| Compound | Case | Functional | Remark | Result |
|---|---|---|---|---|
| gaseous BClI | name: chloroiodoboron | ωB97M-V without VV10//ωB97X-D3(BJ) | - | total dipole moment 0.41 D |
| monoclinic (P21/c) Hf0.5Zr0.5O2 with Al on 6.25% of the cation sites, Sc on 6.25% of the cation sites and compensating vacancies on 3.12% of the O sites | stress-free, one quasi-random Hf14Zr14Al2Sc2O62 cell | r2SCAN+rVV10 | not checked against measurements | shortest pseudocubic lattice parameter 5.085 Å; intermediate pseudocubic lattice parameter 5.167 Å; largest pseudocubic lattice parameter 5.256 Å |
| reaction Ru(Me-amd)2* → Ru(CH3NC(CH2)NCH3)(Me-amd)* + H* on Ru(10-11) | Me-amd: N,N'-dimethylacetamidinate | harmonic transition-state theory on optB88-vdW//rev-vdW-DF2 | the same calculation in rev-vdW-DF2 missed its lab check on barriers | decadic logarithm of the forward rate coefficient in s⁻¹ at 200 °C 10.5; decadic logarithm of the forward rate coefficient in s⁻¹ at 300 °C 10.9; decadic logarithm of the forward rate coefficient in s⁻¹ at 400 °C 11.2; log10(k_rev/s⁻¹) at 300 °C, per site at unit coverages 6.6 |
| reaction of adsorbed AlCl with adsorbed H to form adsorbed Al and adsorbed HCl on Mo(110) | - | rev-vdW-DF2 | this method missed its lab check; a lower path, on which other bonds change too, may exist; a much lower path may exist | barrier height from the separately adsorbed reactants 3.41 eV |
| HfF4(100) with a single extra HfF4 formula unit | reaction HfCl2* + 2 F* → HfF2Cl2(g) at the added Hf atom (originally bonded to 6 F), A = 1.52 nm² per surface cell | ωB97M-V//r2SCAN+rVV10 | not checked against measurements | ΔE_des of the etch product 2.05 eV |
| bixbyite indium sesquioxide | defect pair of nitrogen on the oxygen site and interstitial fluorine, charge -1, spin 1/2, about C1 symmetry, nucleus: In with 5 O at 2.14 to 2.29 Å and 1 N at 2.18 Å, 2.18 Å from the atom with the most spin | r2SCAN on HSE06 geometries | a lower, rearranged state exists; the isotropic part lacks core polarization | Fermi contact hyperfine parameter a of ¹¹⁵In -164 MHz; anisotropic ¹¹⁵In hyperfine interaction constant b (A∥ = a + 2b) -3.80 MHz |
| reaction (MeCp)* → cyclo[C(CH2)CHCHCHCH]* + H* on Ir(211) | - | harmonic transition-state theory on r2SCAN+rVV10//rev-vdW-DF2 | the same calculation in rev-vdW-DF2 missed its lab check on barriers | decadic logarithm of the forward rate coefficient in s⁻¹ at 200 °C 7.7; decadic logarithm of the forward rate coefficient in s⁻¹ at 300 °C 8.7; decadic logarithm of the forward rate coefficient in s⁻¹ at 400 °C 9.5; log10(k_rev/s⁻¹) at 300 °C, per site at unit coverages 2.3 |
| low-density amorphous InGaZnO4 (5.24 g/cm³) | Zn atom (bonded to 4 O; 2.90 Å from the defect) at an O vacancy holding one H (charge +1; as H on metal; the missing O was bonded to 2 In and 1 Zn; nearest metals In at 2.0 Å, In at 2.1 Å, Zn at 2.2 Å, Zn at 3.1 Å and Ga at 3.2 Å) | HSE06 on r2SCAN geometries | such values missed their lab check; a learned potential made the glass | ⁶⁷Zn quadrupolar coupling constant C_Q 26.4 MHz |